## Ta2Mo2CN (P-3m1)
r2SCAN+SOC results
E_form: -0.43 eV atom⁻¹

## In3GaTeS3 (Pm)
r2SCAN+D3(BJ) results
remark: doubtful: it includes the strain energy of another functional's geometry
E_form: -0.62 eV atom⁻¹

## W2VSe4Te2 (P3m1)
hybrid DFT (HSE06) results
remark: doubtful: it includes the strain energy of another functional's geometry
E_form: -0.53 eV atom⁻¹

## MnFe2Co3 (P4/mmm)
MS1 results
remark: doubtful: it includes the strain energy of another functional's geometry
E_form: -0.26 eV atom⁻¹

## MgHgSi2As4 (I-4)
DFT (r2SCAN) results
E_form: -0.24 eV atom⁻¹

## Y3Ru2Ga (P4/mmm)
hybrid DFT (HSE06) results
remark: doubtful: it includes the strain energy of another functional's geometry
E_form: -0.55 eV atom⁻¹

## Sr4CdPbP2As2 (Pm)
hybrid DFT (HSE06) results
E_form: -0.91 eV atom⁻¹

## TiCu2Al (P63/mmc)
DFT (LDA) results
remark: doubtful: it includes the strain energy of another functional's geometry
E_form: -0.29 eV atom⁻¹

## In3GaSb4 (P-4m2)
DFT (r2SCAN) results
E_form: -0.23 eV atom⁻¹

## SnGe13 (I-4m2)
DFT (LDA) results
remark: doubtful: it includes the strain energy of another functional's geometry
E_form: 0.03 eV atom⁻¹

## K2ThI2Br4 (C2/m)
PET-OMat-S+D3(BJ) (machine-learned potential) results
E_form: -1.90 eV atom⁻¹

## Pt2Cu3Ni3 (Fmmm)
r2SCAN+rVV10 results
E_form: -0.06 eV atom⁻¹

## Y2Ir2Li (Immm)
DFT (r2SCAN) results
E_form: -0.72 eV atom⁻¹

## YOI (R-3m)
PBEsol+D3(BJ) results
E_form: -2.98 eV atom⁻¹

## AlGeO3 (P-31m)
rev-vdW-DF2 results
remark: doubtful: it includes the strain energy of another functional's geometry
E_form: -2.44 eV atom⁻¹

## NbWAl (Imma)
hybrid DFT (HSE06) results
E_form: -0.13 eV atom⁻¹

## BaLaZn3In (P3m1)
MACE-MPA-0 (machine-learned potential) results
E_form: -0.37 eV atom⁻¹

## Ti2Mo3WC3 (P3m1)
DFT (r2SCAN) results
E_form: -0.42 eV atom⁻¹

## Ti4PdInC2 (P-6m2)
hybrid DFT (HSE06) results
E_form: -0.81 eV atom⁻¹

## CuCd2GaSe4 (I-42m)
DFT-PBEsol results
E_form: -0.49 eV atom⁻¹

## KNbS2 (P63/mmc)
DFT-PBEsol results
E_form: -1.28 eV atom⁻¹

## BaSrCa2Sb2O (I4mm)
BLYP results
E_form: -1.77 eV atom⁻¹

## CaAl2C2 (P-3m1)
PET-MAD-S 1.6 (machine-learned potential) results
E_form: -0.38 eV atom⁻¹

## TiZrTa2Si2 (I4mm)
PET-OMAD-S (machine-learned potential) results
E_form: -0.66 eV atom⁻¹

## chalcopyrite AgInS2 (I-42d)
PET-MAD-S 1.6 (machine-learned potential) results
E_form: -0.59 eV atom⁻¹

## CsAuHgTe2 (Cmme)
vdW-DF3-opt2 results
E_form: -0.42 eV atom⁻¹

## BaCoSiO6 (P312)
DFT (LDA) results
remark: not the ground state; doubtful
E_form: -2.22 eV atom⁻¹

## NiSi (Immm)
DFT-PBEsol results
E_form: -0.42 eV atom⁻¹
measured: NiSi (Pnma): formation enthalpy = -20.6 kcal/mol (298 K)

## KH3N3C3O3Cl (R3m)
MACE-MPA-0 (machine-learned potential) results
E_form: -0.97 eV atom⁻¹

## MoGeO2 (R-3m)
DFT (LDA) results
remark: doubtful: it includes the strain energy of another functional's geometry
E_form: -1.61 eV atom⁻¹

## ScBiSbInO6 (R3)
MACE-MPA-0 (machine-learned potential) results
E_form: -2.03 eV atom⁻¹

## Rb2CaClI3 (Immm)
MACE-MPA-0 (machine-learned potential) results
E_form: -1.84 eV atom⁻¹